Computed values

Task: estimate the r2SCAN+rVV10 with HSE06 band edges result for MgSe(100)/YScO3(001).
Answer: barrier height for holes going from the film to the substrate 1.40 eV and barrier height for electrons going from the substrate to the film -2.37 eV

Q: What does r2SCAN+rVV10 with HSE06 band edges give for HfS2(0001)/B6O(0001)?
A: The barrier height for holes going from the film to the substrate is 1.79 eV and the barrier height for electrons going from the substrate to the film is 0.831 eV.

Task: estimate the r2SCAN+rVV10 with HSE06 band edges result for P4/nmm BaHBr(001) on F-43m BP(100).
Answer: barrier height for holes going from the film to the substrate -0.0113 eV and barrier height for electrons going from the substrate to the film 2.12 eV

Task: estimate the r2SCAN+rVV10 with HSE06 band edges result for Pm-3m TlCl(110) on I-42d CuGaS2(110).
Answer: barrier height for holes going from the film to the substrate -1.25 eV and barrier height for electrons going from the substrate to the film -1.16 eV

Task: estimate the r2SCAN+rVV10 with HSE06 band edges result for Si(110)/cubic LaAlO3(110), fit 2.
Answer: barrier height for holes going from the film to the substrate 4.24 eV and barrier height for electrons going from the substrate to the film 0.488 eV
Experimentally, the interface of LaAlO3 with Si has a conduction band offset of 2.4 eV (LaAlO3's edge is the higher). Experimentally, the interface of Si with LaAlO3 has a valence band offset of 3.2 eV (in size, film, XPS).

Task: estimate the r2SCAN+rVV10 with HSE06 band edges result for C2/m MgV2O6(001) on F-43m AlAs(110).
Answer: barrier height for holes going from the film to the substrate -2.86 eV and barrier height for electrons going from the substrate to the film -0.857 eV

Task: estimate the r2SCAN+rVV10 with HSE06 band edges result for SiC2N4(100)/CdTe(100), fit 2.
Answer: barrier height for holes going from the film to the substrate -1.69 eV and barrier height for electrons going from the substrate to the film 2.58 eV

Task: estimate the r2SCAN+rVV10 with HSE06 band edges result for F-43m GaSb(110) on Pm-3m LaAlO3(110).
Answer: barrier height for holes going from the film to the substrate 3.73 eV and barrier height for electrons going from the substrate to the film -0.528 eV

Q: What does r2SCAN+rVV10 with HSE06 band edges give for Y2O3(110)/AlP(110)?
A: The barrier height for holes going from the film to the substrate is -2.69 eV and the barrier height for electrons going from the substrate to the film is 0.718 eV.

Q: What does r2SCAN+rVV10 with HSE06 band edges give for Ba2ZnSb2(010)/HfO2(010) [Pbca]?
A: The barrier height for holes going from the film to the substrate is 4.44 eV and the barrier height for electrons going from the substrate to the film is -0.958 eV.

Q: What does r2SCAN+rVV10 with HSE06 band edges give for AgAlTe2(101)/SrAgP(0001)?
A: The barrier height for holes going from the film to the substrate is -1.97 eV and the barrier height for electrons going from the substrate to the film is -0.954 eV.

Q: What does r2SCAN+rVV10 with HSE06 band edges give for R-3c PrAlO3(10-14) on I-42d CuInS2(110) (remark: 4f levels left out)?
A: The barrier height for holes going from the film to the substrate is -2.91 eV and the barrier height for electrons going from the substrate to the film is 1.35 eV.